{"formula": "BaSrBi4O8", "sg": "Cm", "xc": "r2SCAN+D3(BJ)", "me* [m_e]": 0.46}
{"formula": "bismuth niobate", "sg": "C2/c", "xc": "MS1", "me* [m_e]": 1.15}
{"formula": "Cs2HfBr5I", "sg": "I4mm", "xc": "mTASK", "remark": "doubtful", "me* [m_e]": 2.04}
{"formula": "SrHN", "sg": "I4mm", "xc": "DFT (PBEsol)", "me* [m_e]": 0.29}
{"formula": "InAlBP3", "sg": "Pmn2_1", "xc": "DFT (LDA)", "me* [m_e]": 0.35}
{"formula": "Mg5Se4Te", "sg": "I-4m2", "xc": "DFT (PBEsol)", "me* [m_e]": 0.19}
{"formula": "CsTl2H3F6", "sg": "C2/m", "xc": "optPBE-vdW", "me* [m_e]": 0.96}
{"formula": "Mg2ZnCdS4", "sg": "Cm", "xc": "DFT (PBEsol)", "me* [m_e]": 0.20}
{"formula": "Cs8K2Cu2O4TeS", "sg": "I4/mmm", "xc": "GAM", "me* [m_e]": 0.46}
{"formula": "Mg2Sn2GeO8", "sg": "C2", "xc": "DFT (r2SCAN)", "me* [m_e]": 0.32}
{"formula": "ScTiTaO6", "sg": "P42nm", "xc": "GAM", "me* [m_e]": 2.21}
{"formula": "SnGe2SiTe4S4", "sg": "P2", "xc": "AM05", "me* [m_e]": 0.33}
{"formula": "Fr2TaOCl5", "sg": "I4mm", "xc": "HISS", "me* [m_e]": 1.84}
{"formula": "MgZnSiGeP4", "sg": "I-4", "xc": "DFT (PBEsol)", "me* [m_e]": 0.46}
{"formula": "AgGaOS", "sg": "P21/c", "xc": "DFT (LDA)", "me* [m_e]": 0.34}
{"formula": "zirconium(IV) sulfide", "sg": "R-3m", "case": "2D sheet, 1L", "xc": "N12", "me* [m_e]": 0.53}